Calculated properties

Si0.5Ge0.5(100), with OH on each dimer's Si and H on its Ge, on alternate sides of the row, reaction aniline → NHPh* + H* (by N-H scission, opening one of the surface's Si-Ge bonds), 1.22 nm² cell, gas at 10 Pa by transition-state theory on r²SCAN+rVV10 (remark: this method missed its lab check on sticking probabilities; a higher saddle may lie on the way; one random arrangement of the alloy) -> Arrhenius activation energy at 250 °C, relative to the adsorbed state 0.95 eV, log10 of the prefactor of the reaction from the adsorbed state in s⁻¹ at 250 °C 12.0, log k (base 10, k in s⁻¹) for the surface reaction from the adsorbed state at 250 °C 2.9, log10 of the rate constant of the reverse reaction in s⁻¹ at 250 °C 1.1, log10 of the site-normalized forward reaction rate in s⁻¹ at 250 °C, treating the reaction as irreversible -4.1
YRuSi [Pnma], r2SCAN structure, axes b < a < c by HSE06 -> v_F (Fermi-surface average) 3.38 ×10⁵ m/s
gas-phase dissociative ionization e⁻ + CH3CO → CH2=C=O + H⁺ + 2 e⁻, parent molecule: acetyl radical by B2GP-PLYP-D3(BJ)//ωB97X-D3(BJ) (remark: not checked against measurements) -> thermochemical threshold at 0 K 15.33 eV
MgF₂(110) surface, ligand transfer F* + SiCl2(CH3)2 → Cl* + SiFCl(CH3)2, which hands Cl to a top Mg atom (originally bonded to 5 F), 1.58 nm² cell by r²SCAN+rVV10 (remark: this method missed its lab check on barriers) -> barrier height measured from the adsorbed state 0.90 eV, E_TS relative to the separated reactants -0.15 eV, reverse activation energy from the adsorbed products 0.81 eV
Ir(CH3C(O)CHC(CH2)O)(acac)2 adsorbed on Si-terminated IrSi(011) (axes b < a < c), acac: acetylacetonate by rev-vdW-DF2 -> shortest bond from adsorbate Ir to surface Ir 2.75 Å, closest C(ads)–Si(surf) contact 1.96 Å, closest O(ads)–Si(surf) contact 1.68 Å, closest C(ads)–Ir(surf) contact 2.26 Å, maximum C-C bond length within the adsorbate 1.53 Å, maximum Ir-O bond length within the adsorbate 2.13 Å
m-hafnium dioxide, Au substitutional on Hf (Au_Hf), charge -2, spin 1/2, about C1 symmetry, nucleus: Hf with 7 O at 2.05 to 2.29 Å, 3.04 Å from the atom with the most spin by PBEsol on HSE06 geometries (remark: hardly checked against measurements for such a metal; the isotropic part lacks core polarization) -> Hf-177 isotropic HFCC -5.00 MHz, dipolar ¹⁷⁷Hf hyperfine coupling constant T (A∥ = a_iso + 2T) -0.25 MHz
3C polytype of SiC (F-43m) with tin substituting for 6.25% of the carbon at a dopant density of 3.0×10²¹ cm⁻³, periodic array of neutral dopants, at the undoped r2SCAN lattice by r²SCAN (remark: not checked against measurements) -> mean lattice strain Δa/a on cell relaxation 2.437 %, ratio of linear lattice strain to dopant concentration, ε/N 8.06 Å^3, calculated E_g(strained) − E_g(unstrained) for the dopant-induced lattice strain alone 0.047 eV
the gas-phase dissociation B(SiH3)2 → B(SiH3) + SiH3 by CCSD(T)//ωB97X-D3(BJ) (remark: not checked against measurements; a structure keeps a stray imaginary mode) -> bond dissociation energy (BDE) at 0 K 3.16 eV